Calculated properties

r2SCAN + SOC predicts that the Cr-Al compound Cr₂Al₃ (P4₁32, no. 213) has an orbital moments (spins along a, Cr) of -0.010 μB.